{"formula": "Mo1 O9 W2", "sg": "#123", "xc": "DFT (LDA)", "DOS near EF (about ±0.4 eV) [states/eV per atom]": 0.117}
{"formula": "Co1 Ni4 Si10", "sg": "#139", "xc": "DFT-PBEsol", "DOS near EF (about ±0.4 eV) [states/eV per atom]": 0.234}
{"formula": "La3TiAl2O9", "sg": "P4/mmm", "xc": "LAK", "DOS near EF (about ±0.4 eV) [states/eV per atom]": 0.148, "spin polarisation of the electronic states near the Fermi level [%]": 57.09}
{"formula": "Nb1 S4 W1", "sg": "#164", "xc": "DFT (LDA)", "remark": "doubtful", "DOS near EF (about ±0.4 eV) [states/eV per atom]": 0.348}
{"formula": "Si6C4SnGe", "sg": "P1", "case": "+1% biaxial strain in the (001) plane", "xc": "DFT-PBEsol", "remark": "doubtful: it relaxed to a cell whose proportions differ from the given one's by over 8%", "DOS near EF (about ±0.4 eV) [states/eV per atom]": 0.207, "strain energy [meV atom⁻¹]": 2.302, "average in-plane stress (σxx + σyy)/2 (tensile > 0) [GPa]": 2.563}
{"formula": "PrCrS3", "sg": "Pm-3m", "xc": "DFT-PBEsol", "DOS near EF (about ±0.4 eV) [states/eV per atom]": 1.560, "largest atomic spin magnetic moment [μ_B]": 2.492}
{"formula": "Sb", "sg": "R-3m", "xc": "r2SCAN+D3(BJ)", "remark": "doubtful", "DOS near EF (about ±0.4 eV) [states/eV per atom]": 0.440}
{"formula": "Co4 Nb1 Ti1", "sg": "#51", "case": "+1.6% biaxial strain parallel to (010)", "xc": "DFT-PBEsol", "DOS near EF (about ±0.4 eV) [states/eV per atom]": 1.468, "spin polarisation of the electronic states near the Fermi level [%]": -13.84, "largest atomic spin magnetic moment [μ_B]": 0.579, "strain energy [meV atom⁻¹]": 7.737, "average in-plane stress (σxx + σyy)/2 (tensile > 0) [GPa]": 6.360}
{"formula": "Al3 Hf3 V2", "sg": "#193", "xc": "DFT-PBEsol", "DOS near EF (about ±0.4 eV) [states/eV per atom]": 0.895}
{"formula": "Sn2Si4CGe5", "sg": "Cm", "case": "at 6 GPa", "xc": "DFT-PBEsol", "DOS near EF (about ±0.4 eV) [states/eV per atom]": 0.129}
{"formula": "Ni2 Pd1 Si3", "sg": "#99", "case": "under uniaxial strain of +1% in the [100] direction", "xc": "DFT (LDA)", "DOS near EF (about ±0.4 eV) [states/eV per atom]": 0.276, "strain energy [meV atom⁻¹]": -0.009, "uniaxial stress (+ tensile, − compressive) [GPa]": 0.195}
{"formula": "LaMg2", "sg": "P63/mmc", "case": "on the lattice of CaMg2", "xc": "DFT-PBEsol", "DOS near EF (about ±0.4 eV) [states/eV per atom]": 1.105}